{"compound": "Zr2VW", "space_group": "R-3m, no. 166", "method": "DFT (r2SCAN)", "density of states within about 0.4 eV of the Fermi level [states/eV per atom]": 1.188, "shear modulus (Hill average) [GPa]": 40.88, "Young's modulus (Hill average) [GPa]": 111.6, "elastic constant C11 [GPa]": 198.2, "elastic constant C12 [GPa]": 112.6, "elastic constant C13 [GPa]": 107.8}
{"compound": "SrLaPt4", "space_group": "C2/m", "method": "DFT (PBEsol)", "density of states within about 0.4 eV of the Fermi level [states/eV per atom]": 0.654, "highest zone-centre vibration of the computed cell [cm⁻¹]": 200.7}
{"compound": "Zr2VCr", "space_group": "R-3m, no. 166", "method": "DFT (PBEsol)", "density of states within about 0.4 eV of the Fermi level [states/eV per atom]": 1.421, "spin polarisation near the Fermi level [%]": -26.82, "shear modulus (Hill average) [GPa]": 35.60, "Young's modulus (Hill average) [GPa]": 96.36, "elastic constant C11 [GPa]": 152.1, "elastic constant C12 [GPa]": 85.59}
{"compound": "Sc2ZrPdPt2", "space_group": "C2/c, no. 15", "system": "(001)-plane biaxial strain: +2%", "method": "AM05", "density of states within about 0.4 eV of the Fermi level [states/eV per atom]": 0.542}
{"compound": "Sr2LaAl9", "space_group": "R-3m, no. 166", "method": "DFT (PBEsol)", "density of states within about 0.4 eV of the Fermi level [states/eV per atom]": 0.470, "shear modulus (Hill average) [GPa]": 39.50, "Young's modulus (Hill average) [GPa]": 97.88, "elastic constant C11 [GPa]": 115.1, "elastic constant C12 [GPa]": 36.63, "elastic constant C13 [GPa]": 34.04}
{"compound": "W3NbMo2Ru3Ni3", "space_group": "P-1, no. 2", "method": "DFT (LDA)", "remark": "doubtful: the average over energy may be far from the value at the Fermi level itself, and can even change the other way", "density of states within about 0.4 eV of the Fermi level [states/eV per atom]": 0.675}
{"compound": "Ti2Mo2S5Se3", "space_group": "P3m1, no. 156", "system": "strained +2.25% in shear between [11-20] and [1-100]", "method": "rVV10", "density of states within about 0.4 eV of the Fermi level [states/eV per atom]": 0.306, "energy relative to the unstrained cell [meV/atom]": 1.596, "shear stress [GPa]": 1.151}
{"compound": "Ag2GeTe3", "space_group": "Cm, no. 8", "method": "DFT (LDA)", "density of states within about 0.4 eV of the Fermi level [states/eV per atom]": 0.301}
{"compound": "Ta4Te5Se3", "space_group": "Cm, no. 8", "method": "HSE06+D3(BJ)", "density of states within about 0.4 eV of the Fermi level [states/eV per atom]": 0.432}
{"compound": "Sn2PbTe3", "space_group": "P6322, no. 182", "method": "DFT (LDA)", "density of states within about 0.4 eV of the Fermi level [states/eV per atom]": 0.182, "highest zone-centre vibration of the computed cell [cm⁻¹]": 128.2}
{"compound": "TaTiW8", "space_group": "P-1, no. 2", "method": "DFT (PBEsol)", "density of states within about 0.4 eV of the Fermi level [states/eV per atom]": 0.496, "shear modulus (Hill average) [GPa]": 124.9, "Young's modulus (Hill average) [GPa]": 327.4, "highest zone-centre vibration of the computed cell [cm⁻¹]": 311.8, "energy of mixing from TiW4 and TaW4 in the C2/m structure [meV/atom]": -3.358, "Poisson's ratio (Hill average)": 0.310}
{"compound": "WSn3S3Se5", "space_group": "P3m1", "method": "r²SCAN+rVV10", "density of states within about 0.4 eV of the Fermi level [states/eV per atom]": 0.199}
{"compound": "CGe2Pb2Si3", "space_group": "C2, no. 5", "method": "DFT (r2SCAN)", "density of states within about 0.4 eV of the Fermi level [states/eV per atom]": 0.084, "highest zone-centre vibration of the computed cell [cm⁻¹]": 771.7, "energy of mixing from CGe2Si5 and CGe2Pb5 in the I-42m structure [meV/atom]": 84.52}
{"compound": "Ti3Mo3Ge2Si", "space_group": "P-62m, no. 189", "method": "r²SCAN-L", "density of states within about 0.4 eV of the Fermi level [states/eV per atom]": 0.778}
{"compound": "Mg3Hf2ZrNi6", "space_group": "Immm, no. 71", "method": "DFT (PBEsol)", "density of states within about 0.4 eV of the Fermi level [states/eV per atom]": 0.703, "shear modulus (Hill average) [GPa]": 57.84, "Young's modulus (Hill average) [GPa]": 152.0, "highest zone-centre vibration of the computed cell [cm⁻¹]": 309.0, "energy of mixing from MgZrNi2 and MgHfNi2 in the Fm-3m structure [meV/atom]": 0.372, "Poisson's ratio (Hill average)": 0.314}
{"compound": "WTiMo2Te8", "space_group": "Pmm2", "system": "at 1 GPa", "method": "mBEEF", "density of states within about 0.4 eV of the Fermi level [states/eV per atom]": 0.429}
{"compound": "Nb4Ru", "space_group": "R-3m", "method": "HISS", "density of states within about 0.4 eV of the Fermi level [states/eV per atom]": 0.512, "shear modulus (Hill average) [GPa]": 74.18, "Young's modulus (Hill average) [GPa]": 200.4, "elastic constant C11 [GPa]": 329.2, "elastic constant C12 [GPa]": 160.0, "elastic constant C13 [GPa]": 197.4}
{"compound": "Ti6Al3CN2", "space_group": "Cm, no. 8", "method": "BLYP", "density of states within about 0.4 eV of the Fermi level [states/eV per atom]": 0.479}
{"compound": "PdNi", "space_group": "R-3m, no. 166", "method": "DFT (PBEsol)", "density of states within about 0.4 eV of the Fermi level [states/eV per atom]": 1.467, "spin polarisation near the Fermi level [%]": -60.39, "largest spin moment on one atom [μB]": 0.843}
{"compound": "Zr2TiSn", "space_group": "P4/mmm, no. 123", "method": "optB88-vdW", "density of states within about 0.4 eV of the Fermi level [states/eV per atom]": 1.326}
{"compound": "YOs2Si2", "space_group": "I4/mmm, no. 139", "method": "DFT (PBEsol)", "density of states within about 0.4 eV of the Fermi level [states/eV per atom]": 0.572, "highest zone-centre vibration of the computed cell [cm⁻¹]": 435.7}
{"compound": "WTaNbAl9", "space_group": "Fmm2, no. 42", "method": "hybrid DFT (HSE06)", "density of states within about 0.4 eV of the Fermi level [states/eV per atom]": 0.261}
{"compound": "Cu3Ge", "space_group": "P4/mmm, no. 123", "system": "same cell size and shape as Pd3Ge", "method": "DFT (r2SCAN)", "density of states within about 0.4 eV of the Fermi level [states/eV per atom]": 0.343}
{"compound": "Ca4PdPtAu2P4", "space_group": "Imm2", "method": "DFT (LDA)", "remark": "doubtful", "density of states within about 0.4 eV of the Fermi level [states/eV per atom]": 0.301}
{"compound": "Sn2Si3", "space_group": "Cm", "method": "TM", "density of states within about 0.4 eV of the Fermi level [states/eV per atom]": 0.093}
{"compound": "CaRhN", "space_group": "P4/mmm, no. 123", "method": "r²SCAN+D3(BJ)-ATM", "density of states within about 0.4 eV of the Fermi level [states/eV per atom]": 0.437}
{"compound": "La10PN", "space_group": "P2/m, no. 10", "method": "vdW-DF3-opt1", "density of states within about 0.4 eV of the Fermi level [states/eV per atom]": 1.311}
{"compound": "Lu2InSn3O6", "space_group": "C2/m, no. 12", "method": "DFT (PBEsol)", "density of states within about 0.4 eV of the Fermi level [states/eV per atom]": 0.132}
{"compound": "VNi2Pd", "space_group": "P4/mmm, no. 123", "method": "DFT (LDA)", "density of states within about 0.4 eV of the Fermi level [states/eV per atom]": 1.157, "spin polarisation near the Fermi level [%]": 56.17, "largest spin moment on one atom [μB]": 0.967}
{"compound": "LaPdIn2", "space_group": "Cmcm, no. 63", "method": "SOGGA", "density of states within about 0.4 eV of the Fermi level [states/eV per atom]": 0.565}
{"compound": "V3Si5Ge", "space_group": "C2, no. 5", "method": "DFT (r2SCAN)", "density of states within about 0.4 eV of the Fermi level [states/eV per atom]": 0.445, "highest zone-centre vibration of the computed cell [cm⁻¹]": 427.3, "energy of mixing from VGe2 and VSi2 in the P6222 structure [meV/atom]": 17.99}
{"compound": "Ag2CdSe4", "space_group": "I41/a, no. 88", "method": "r²SCAN+rVV10", "remark": "doubtful: the cell's symmetry or starting geometry may have kept it from a lower structure", "density of states within about 0.4 eV of the Fermi level [states/eV per atom]": 0.325}